DFT results

At the LAK on r2SCAN geometries level, a Zn atom (bonded to 4 O; 3.24 Å from the defect) at interstitial H (charge -1; as a hydroxyl; nearest metals Zn at 2.6 Å, In at 2.7 Å, Ga at 2.7 Å, Zn at 2.8 Å and Ga at 2.9 Å) in underdense amorphous InGaZnO4 of density 4.75 g/cm³ (remark: such values missed their lab check; a learned potential made the glass; metals trap two of the electrons, and in HSE06 such forms are almost never as stable as charge +1; includes a lasting rearrangement of the glass) shows a quadrupole coupling C_Q of ⁶⁷Zn of 30.5 MHz.
At the HSE06-D3(BJ) on r2SCAN+rVV10 geometries level, parallel bilayer BN on the sliding pathway with initial state Ab Bc and final state Ab Ca (at -2% biaxial strain, sites lettered from the bottom, anions in capitals) (remark: not checked against measurements) shows a change in the electrostatic potential step (vacuum above minus below) of -197.4 mV and a switchable 2D polarization (half the magnitude of the change in the vertical dipole per area) of 0.874 pC/m.
At the r2SCAN ΔSCF on r2SCAN+rVV10 geometries level, a C atom (in CH3; bonded to 3 H, and to Si of the surface) of reacted AlHMe2 (split into CH3Al (on Co and Si), H (on Co and Si) and CH3 (on Si)) on clean Si-Co-Si trilayer-terminated CoSi2(111) (coverage 0.91 per nm²) (remark: its lab check passed, but had no case like this; other products may be lower) shows a core-level C 1s binding energy (from the Fermi level, calibrated to one measured line) of 283.21 eV.
According to HSE06, Re on the Si site in 4H-carborundum (P63mc) (on the quasi-cubic site of Si, net spin 1 μB at charge +2 and 2 μB at charge +1) (remark: such energies were too low in their lab check) has a vertical emission energy if radiative (electron capture at charge +2) of 2.60 eV and a vertical photoionization energy (hole release from charge +2) of 0.54 eV.
At the LDA level, Al-substituted Pbca ZrO2 (antipolar orthorhombic), Al/(all cations) = 6.25%, compensating O vacancy site fraction = 1.56% (clamped to the polar phase's (111) plane at -1% biaxial strain, in its own lowest orientation, one quasi-random Zr30Al2O63 cell) (remark: not checked against measurements) shows a shortest edge of the pseudocubic cell of 4.981 Å, a middle edge of the pseudocubic cell of 5.016 Å and a longest edge of the pseudocubic cell of 5.158 Å.
At the CCSD(T)//ωB97X-D3(BJ) level, gaseous GaEt2Cl (name: chlorodiethylgallium) (remark: not checked against measurements) shows an adiabatic ionization energy of 8.85 eV, an adiabatic electron affinity of 0.50 eV and an anion vertical detachment energy of 1.49 eV.
At the detailed balance with unit sticking on optB88-vdW//rev-vdW-DF2 level, MoO2* on tetragonal MoSi2(110) (Mo/Si termination) (remark: the same calculation in rev-vdW-DF2 missed its lab check on binding energies) shows a log10 of the desorption rate constant in s⁻¹ (200 °C) of -39.1, a log10 of the desorption rate constant in s⁻¹ (300 °C) of -29.1 and a log10 of the desorption rate constant in s⁻¹ (400 °C) of -22.2.
At the ωB97X-D3(BJ) level, gaseous ZrCl3(OAc)⁺ (doublet, cation of: (acetato)trichlorozirconium) shows a zero-point energy of 1.502 eV.
At the r2SCAN + Boltzmann transport with a constant relaxation time level, zirconium disilicide (Cmcm) (r2SCAN structure, axes c < a < b) (remark: this method missed its lab check on Hall coefficients for a constant mean free path; a component's sign depends on the scattering that is assumed; so anisotropic that a polycrystal's value can lie far from the mean) shows an ordinary weak-field Hall coefficient at 295 K (negative if electron-like) (field along a) of -15.4 ×10⁻¹⁰ m³/C, an ordinary weak-field Hall coefficient at 295 K (negative if electron-like) (field along b) of -1.35 ×10⁻¹⁰ m³/C, an ordinary weak-field Hall coefficient at 295 K (negative if electron-like) (field along c) of -19.4 ×10⁻¹⁰ m³/C and an ordinary weak-field Hall coefficient at 295 K (negative if electron-like) (averaged over directions) of -12.1 ×10⁻¹⁰ m³/C.
At the HSE06 level, an O vacancy holding one H (charge 0; as H on metal; the missing O was bonded to 2 Ga and 2 Zn; nearest metals Ga at 1.8 Å, Ga at 1.8 Å, Zn at 2.3 Å, Zn at 2.3 Å and Zn at 3.5 Å) in amorphous Ga-Zn-O with Ga:Zn = 1:1 (remark: not checked against measurements; a learned potential made the glass) shows an energy relative to the mean of the two neighbouring charge states (positive if this form is never stable) of 0.68 eV.
At the B3LYP-D4/C-PCM with 12 explicit outer waters level, aqueous-phase [VO2Cl2]− (tetrahedral, singlet) shows a mean bond length from V to Cl of 2.220 Å, a mean bond length from V to oxo of 1.613 Å, a number of hydrogen bonds donated to the outer waters of 0.00 and a number of hydrogen bonds accepted from the outer waters of 5.
At the r2SCAN+rVV10 level, the reaction Si-CH3 + HF → Si-F + CH4 of one molecule with one Si-CH3 bond in p-OSG (SiCOH) with 2 CH3 per 3 Si (cell composition Si27C18O45H54) (at one 1.84 Å bond picked as typical, with the attacked Si bonded to 3 O and 1 C, and the leaving C to 3 H and 1 Si at angles of 110°, 111° and 112° to the bond) (remark: this method missed its lab check on reaction energies; the glass is a bond-switching model) shows a reaction energy (from the free gas and the empty glass, with the by-product removed to the gas, negative if favourable) of -1.58 eV.
At the rev-vdW-DF2 level, the cyclo-CCCH(O)CHCH adsorption structure on Ru(10-15) shows a net Bader charge on the adsorbate of -1.25 e, a work function change on adsorption (one adsorbate per 1.35 nm²) of -0.29 eV and a highest harmonic wavenumber of the adsorbate of 3044 cm-1.
According to PBEsol + transition-state theory with r2SCAN vibrations, complex of one Si atom on an Pt site and one Pt vacancy in diplatinum silicide (I4/mmm) (remark: the same calculation in r2SCAN missed its lab check on diffusion in compounds; a lower path may exist) has a log10 of the defect's own diffusion coefficient in cm²/s at 300 °C (in the basal plane) of -11.2.
According to r2SCAN+rVV10, the reaction O-H* + Ru(EtCp)(NC4H4) → O-Ru(NC4H4)* + EtCpH (Ru(EtCp)(NC4H4) = (ethylcyclopentadienyl)(pyrrolyl)ruthenium) on non-crystalline HfO2 with 6.7 surface OH groups per square nanometer (1.19 nm² cell) (remark: one patch of a glass that a learned potential made) has a H-C distance at the transition state (a bond that the reaction forms) of 1.31 Å, a Ru-O distance at the transition state (a bond that the reaction forms) of 2.12 Å, a O-H distance at the transition state (a bond that the reaction breaks) of 1.32 Å and a lower bound on the transition state's imaginary frequency of 1140 cm-1.
At the ωB97X-D3(BJ) level, the gas-phase Nb(CH3O)5 + SiH2Cl2 ligand-exchange product complex before dissociation into Nb(CH3O)4Cl and SiH2ClOCH3 (singlet) shows a Si-O distance (bond that the reaction forms) of 1.73 Å and a Si-O Mayer bond order (bond that the reaction forms) of 0.78.
According to HISS, extra O atom at an interstitial site near the amorphous SiO2/amorphous InGaZnO4 interface (3.0 Å into the amorphous InGaZnO4 from interface 2, bonded to 1 In + 1 O at charge +1, bonded to 3 In at charge -2) (remark: one site in one model; one charge is only metastable; the glass itself may hold the carrier; includes a wider rearrangement of the stack; the same calculation in HSE06 missed its lab check) has a transition level above valence band of amorphous InGaZnO4 (0/-1) of 3.69 eV.
According to scalar-relativistic LDA, a free pair of neutral titanium and bromine atoms (lowest electronic state found, relative to the separate atoms) (remark: not checked against measurements) has an interaction energy (0.6 Å apart) of 738.7 eV, an interaction energy (0.7 Å apart) of 452.7 eV, an interaction energy (0.8 Å apart) of 287.3 eV, an interaction energy (0.9 Å apart) of 182.7 eV, an interaction energy (1 Å apart) of 116.6 eV and an interaction energy (1.1 Å apart) of 74.89 eV.
According to rev-vdW-DF2, MoOCl* → MoO* + Cl* on the Si-terminated Mo5Si3(110) surface (remark: this method missed its lab check; no saddle, and the path may rise further) has an energy of the proposed path's top above the adsorbed reactant of 0.19 eV.
At the LDA level, perovskite KTaO3 ((001) film at -3% biaxial strain, space group I4cm, pseudocubic axes a ≤ b, single domain at 0 K and fixed strain) (remark: the same calculation in r2SCAN+rVV10 missed its lab check; functionals give different space groups; the cell is polar, so this may be a frozen ferroelectric's response; r2SCAN+rVV10 missed a lab check of how strain shifts anatase's soft mode; the soft mode is very sensitive to the pseudopotentials) shows a polarization induced by 1 MV/cm (normal to the film, in the softer sense) of 2.22 μC/cm² and an energy density stored at 1 MV/cm (normal to the film, in the softer sense) of 1.11 J/cm³.
According to RPBE//rev-vdW-DF2, ring-closed CH2CH2CH2CHCHCH adsorbed on the silicon-terminated (110) face of Mo3Si (remark: the same calculation in rev-vdW-DF2 missed its lab check) has a formation energy (against CH4(g) and H2(g)) of 6.56 eV.
At the scalar-relativistic r2SCAN level, a free pair of neutral boron and bromine atoms (lowest electronic state found, head-on collision, by centre-of-mass energy) (remark: not checked against measurements) shows a distance of closest approach (at 1000 eV) of 0.3587 Å and a distance of closest approach (at 3000 eV) of 0.2143 Å.
According to ωB97M-V/SMD//B3LYP-D4, aqueous-phase silicon–nitrogen bond scission by HF in silicon oxynitride modeled as the Si(OSiH3)2(OH)-NHSiH3 cluster (3 further explicit waters, etchant at 1 mol/L, associative path) (remark: this method missed its lab check; ωB97M-V's Si-N barriers are far below those from measured etch rates) has a gas-phase electronic part of the Gibbs energy barrier at 25 °C of -12.8 kJ/mol, a continuum solvation part of the Gibbs energy barrier at 25 °C of 1.8 kJ/mol, a zero-point part of the Gibbs energy barrier at 25 °C of 7.4 kJ/mol, a thermal enthalpy part of the Gibbs energy barrier at 25 °C of -3.2 kJ/mol and an entropic (-TΔS) part of the Gibbs energy barrier at 25 °C of 60.8 kJ/mol.
At the rev-vdW-DF2//r2SCAN+rVV10 level, the reaction O-H* + butanal → O-(butanal·H)* on hydroxylated monoclinic ZrO2 (-111) surface with a bridging OH density of 4.5 nm⁻² (1.33 nm² cell) (remark: not checked against measurements) shows a reaction energy (from the separated reactants to the adsorbed products) of -0.49 eV.